Calculated properties

rhombohedral BiSbSeTe<sub>2</sub> (R3m, no. 160), two-dimensional crystal, number of layers: 1 by revPBE+D3(BJ) => valence band maximum below the vacuum level 5.1 eV
hexagonal TaWS<sub>4</sub> (P-6m2, no. 187) by r²SCAN => DOS within ~0.4 eV of E<sub>F</sub> 0.320 states/eV per atom
cubic CoNi<sub>3</sub>Si<sub>8</sub> (Pm-3m, no. 221) by SCAN (remark: doubtful) => DOS within ~0.4 eV of E<sub>F</sub> 0.144 states/eV per atom
monoclinic Zr<sub>2</sub>TiPdSi<sub>4</sub> (Pm, no. 6), Ga<sub>Si</sub> center (site 2 of 4), 25% Ga-doped by RPBE => DOS within ~0.4 eV of E<sub>F</sub> 0.567 states/eV per atom
1T-TiSe<sub>2</sub>, two-dimensional crystal, number of layers: 1 by r2SCAN+D3(BJ) (remark: doubtful) => work function 5.4 eV
(010) monoclinic LaYO<sub>3</sub> surface (P2<sub>1</sub>/m, no. 11), t<sub>film</sub> = 5.7 Å by LDA => EA 1.6 eV
(10-10) rhombohedral TiCrC<sub>2</sub> surface (R-3m, no. 166), t<sub>film</sub> = 4.3 Å by MACE-MPA-0 (machine-learned potential) => surface energy 3.3 J m⁻²
orthorhombic HfZr<sub>2</sub>TiS<sub>8</sub> (Amm2, no. 38) by PBE+D3(BJ) => mean atomic volume 22 Å³/atom
(001) orthorhombic FeSb<sub>2</sub> surface (Pnnm, no. 58), t<sub>film</sub> = 5.0 Å by GGA-PBE => work function 4.1 eV
hexagonal WAl<sub>5</sub> (P6<sub>3</sub>22, no. 182), neutral V<sub>Al</sub> center (site 2 of 3), cell size N<sub>atoms</sub> = 36 by GGA-PBE => DOS within ~0.4 eV of E<sub>F</sub> 0.269 states/eV per atom
(010) orthorhombic BaAg<sub>2</sub>SnS<sub>4</sub> surface (I222, no. 23), t<sub>film</sub> = 3.6 Å by GGA-PBEsol => surface energy 0.3 J m⁻²
SiSSe, P<sub>Se</sub> center in a sheet, site fraction 1/12 by LDA (remark: doubtful) => energy of substitution 1.6 eV
Cu (Fm-3m), (111) surface, 12.6 Å film by revPBE => DOS within ~0.2 eV of E<sub>F</sub> 0.323 states/eV per atom
(11-20) hexagonal CaMgSi surface (P-6m2, no. 187), t<sub>film</sub> = 4.6 Å by GGA-PBEsol => surface energy 0.8 J m⁻²
cuprite-type Ag<sub>2</sub>O, neutral Li<sub>i</sub> center, supercell size: 24 atoms, chemical potential limit: Ag-rich by r²SCAN (remark: doubtful: it includes the strain energy of another functional's geometry) => formation enthalpy -1.2 eV
InGaPAs (Cm), Se substituting for As (site 3 of 3), 11.1% Se by GGA-PBEsol => lattice parameter a 13.53 Å, unit-cell edge length b 4.079 Å, c 11.60 Å, avg. dopant–NN distance (4 neighbors) 2.669 Å, lattice volume change on a per-atom basis 0.859 %